First-principles data

compound & symmetry & functional & linear dichroism in O K-edge XAS [Mb] & BSE depth of the lowest-energy O K-edge XAS peak below the CBM [eV] \\
\hline
AsH$_{3}$O$_{3}$ & R$\bar{3}$ & BSE on r²SCAN & 2.621 & 3.0 \\